PBEsol ΔSCF on r²SCAN+rVV10 geometries gives an O atom (in HO2; bonded to H and O, and to Ga of the surface; donating an H bond to N) of reacted H2O2 (split into HO2 (on Ga) and H (on N)) on bare GaN(10-10) (coverage 1.01 per nm²) (remark: not checked against measurements; other products may be lower; less sure, as electrons probably drifted into a level that the hole pulls down) a ΔEB(O 1s) relative to gas-phase H2O2 (O bonded to H and O) of -2.23 eV. LAK ΔSCF on r²SCAN geometries predicts that an O atom (neighbours Ga at 1.82 Å (which has 4 O), Ga at 1.92 Å (5 O), Ga at 1.94 Å (4 O); 2.7 Å from the defect) at an O vacancy (charge 0; the missing O was bonded to 2 Ga and 1 Zn; nearest metals Zn at 1.5 Å, Ga at 1.6 Å, Ga at 1.8 Å, Ga at 3.1 Å and Ga at 3.3 Å) in amorphous ternary oxide containing gallium and zinc in a mole ratio of 2 to 1 (remark: not checked against measurements; a learned potential made the glass) has an EB(O 1s) − ⟨EB(O 1s, defect-free film)⟩ of -0.06 eV. r²SCAN ΔSCF predicts that the Si_Ge–As_Ge pair in rutile GeO2 (P42/mnm, tetragonal) (charge -1, atom: O with 1 Si at 1.74 Å, 1 Ge at 1.88 Å and 1 As at 2.05 Å, 1.7 Å from the defect) (remark: such values missed their lab check) has a ΔEB(O 1s) relative to the perfect crystal of -1.05 eV, an initial-state O 1s binding-energy shift with respect to the pristine crystal of -0.90 eV and a final-state contribution to the O 1s core-level shift relative to the perfect crystal of -0.15 eV. r²SCAN ΔSCF predicts that an O atom (neighbours Ga at 1.82 Å (which has 4 O), In at 2.09 Å (6 O), In at 2.14 Å (6 O)) in amorphous In-Ga-Zn oxide (In:Ga:Zn = 3:2:1) (defect-free, quenched sample 4) (remark: not checked against measurements; a learned potential made the glass) has an EB(O 1s) − ⟨EB(O 1s, defect-free film)⟩ of -0.53 eV. HSE06 ΔSCF on r²SCAN+rVV10 geometries predicts that an O atom (in a molecule with no bond to the surface; bonded to C; one of 6 alike) of intact adsorbed dicobalt hexacarbonyl tert-butylacetylene on β-Si3N4(0001) with 6.0 NH2 and 6.0 NH per nm² (coverage 0.67 per nm²) (remark: not checked against measurements; less sure, as electrons probably drifted into a level that the hole pulls down) has a core-level O 1s binding-energy shift (relative to O bonded to C in gaseous CCTBA) of -0.98 eV. PBEsol ΔSCF on HSE06 geometries predicts that an O atom (bonded to 1 Si at 1.65 Å and 2 Ga at 1.98 to 2.00 Å; 3.0 Å from the defect's centre; 0.6 Å into the amorphous SiO2 from the interface at the Ga face (0001) of GaN) at an N vacancy with added O (charge +1; 1.3 Å into the GaN from the interface at the Ga face (0001) of GaN) in a stack of SiO2/GaN stack with interfaces on the polar GaN faces (remark: atoms' shifts narrowly missed their lab check; one small model of the interface) has an O 1s binding energy shift with respect to the same atom without the defect of 0.72 eV, a ΔEB^initial(O 1s) vs. the same atom without the defect of 0.74 eV and a final-state relaxation contribution to the O 1s BE shift vs. the same atom with no defect of -0.02 eV. PBEsol ΔSCF on HSE06 geometries predicts that an O atom (bonded to 1 H at 1.00 Å, 1 C at 1.49 Å and 1 Si at 1.90 Å; bonded to the added H; 0.6 Å into the amorphous SiO2 from the interface) at an O vacancy with added H (charge +1; 0.7 Å into the amorphous SiO2 from the interface) in a stack of 4H-SiC(11-20) with an overlayer of SiO2 (remark: atoms' shifts narrowly missed their lab check; one small model of the interface; the passivant doesn't stay bonded at the defect) has an O 1s binding energy shift relative to the average inside the defect-free amorphous SiO2 of 2.02 eV, an O 1s ΔBE (initial-state part, ref. mean BE inside a-SiO2 without the defect) of 3.17 eV and an O 1s binding energy shift arising from final-state effects, relative to the average line inside the amorphous SiO2 in the absence of the defect of -1.15 eV. HSE06 ΔSCF on r²SCAN geometries predicts that an O atom (of a hydroxyl; neighbours Ga at 1.88 Å (which has 5 O), Zn at 1.96 Å (4 O); H at 1.002 Å; 1.0 Å from the defect) at interstitial H (charge +1; as a hydroxyl; nearest metals Zn at 2.3 Å, Ga at 2.3 Å, Zn at 2.8 Å, Ga at 2.9 Å and Ga at 3.0 Å) in amorphous In-Ga-Zn oxide (In:Ga:Zn = 1:3:2) (remark: a learned potential made the glass; includes a lasting rearrangement of the glass; without the cell's charged background, about 0.2 eV higher per unit of positive charge) has an EB(O 1s) − ⟨EB(O 1s, defect-free film)⟩ of 1.11 eV.